First-principles data

| Formula | System | Theory | Remark | Most negative segregation energy among the sites, from the most stable site in bulk Ru (negative = attractive) [eV] |
|---|---|---|---|---|
| Ti solute at the (10-11)[1-210] STGB in hcp Ru | solute concentration per unit boundary area: 1.52 nm⁻² | RPBE | the same calculation in r2SCAN missed its lab check | -0.25 |